Task: estimate the DFT-LDA result for C<sub>20</sub>H<sub>14</sub>N<sub>2</sub> [P-1] (1 GPa).
Answer: hole mass (harmonic mean over directions) 2.840 m_e

Q: What does SCAN give for CaIn<sub>2</sub>O<sub>4</sub> [I4/mmm]?
A: The hole mass (harmonic mean over directions) is 1.595 m_e.

Q: What does LMBJ give for Mg<sub>2</sub>ZnHgSSe<sub>3</sub> [Pm] (1 GPa)?
A: The hole mass (harmonic mean over directions) is 0.496 m_e.

Q: What does HSE06 hybrid DFT give for Sr<sub>2</sub>PbS<sub>3</sub> [Immm]?
A: The hole mass (harmonic mean over directions) is 0.438 m_e.

Task: estimate the mTASK result for NaSrHgBi [F-43m] (biaxially strained by -4.5% in the (001) plane) (remark: doubtful).
Answer: hole mass (harmonic mean over directions) 0.220 m_e

Task: estimate the mTASK result for PbTeWO<sub>6</sub> [P3] (remark: doubtful).
Answer: hole mass (harmonic mean over directions) 1.760 m_e

Q: What does WC give for Sc<sub>3</sub>InO<sub>6</sub> [R3] (remark: doubtful)?
A: The hole mass (harmonic mean over directions) is 2.496 m_e.

Task: estimate the AM05 result for ilmenite-type MgGeO3 [R-3] (-0.5% uniaxial strain along [1-100]) (remark: doubtful).
Answer: hole mass (harmonic mean over directions) 1.862 m_e

Q: What does r2SCAN+rVV10 give for C<sub>4</sub>HN<sub>5</sub> [P2<sub>1</sub>/c]?
A: The hole mass (harmonic mean over directions) is 5.160 m_e.

Q: What does HLE17 give for GeH3Cl [Cmc21] (+2% biaxial strain in the (001) plane) (remark: doubtful)?
A: The hole mass (harmonic mean over directions) is 2.248 m_e.

Q: What does DFT (PBEsol) give for brookite TiO<sub>2</sub> [Pbca] (+5.4% shear, axes [001] and [100])?
A: The hole mass (harmonic mean over directions) is 1.493 m_e, the energy relative to the unstrained cell is 10.12 meV/atom and the shear stress is 5.604 GPa.
In experiments on unstrained TiO2 (anatase, I41/amd), the hole mass is 0.8 m_e.

Q: What does HSE06+D3 give for C<sub>10</sub>H<sub>6</sub>S<sub>2</sub> [P-1] (remark: doubtful)?
A: The hole mass (harmonic mean over directions) is 3.047 m_e.

Task: estimate the r2SCAN meta-GGA result for HfZr<sub>3</sub>Se<sub>12</sub> [Cm] ([010] axis strained uniaxially by +3%).
Answer: hole mass (harmonic mean over directions) 0.674 m_e

Q: What does r2SCAN meta-GGA give for CuGa2PS2 [I-4m2] (+4.5% uniaxial strain along [001])?
A: The hole mass (harmonic mean over directions) is 0.404 m_e, the energy relative to the unstrained cell is 9.532 meV/atom and the uniaxial stress, positive in tension is 3.648 GPa.

Q: What does DFT-LDA give for C<sub>7</sub>H<sub>10</sub>O<sub>5</sub> [P2<sub>1</sub>] (6 GPa) (remark: doubtful)?
A: The hole mass (harmonic mean over directions) is 5.402 m_e.

Q: What does optB88-vdW give for wurtzite CdSe [P6<sub>3</sub>mc] ([1-100] axis strained uniaxially by -2.4%)?
A: The hole mass (harmonic mean over directions) is 0.138 m_e, the energy relative to the unstrained cell is 1.910 meV/atom and the uniaxial stress, positive in tension is -0.811 GPa.
Measurements on unstrained CdSe (P63mc) find a hole mass of 0.6 m_e (density-of-states).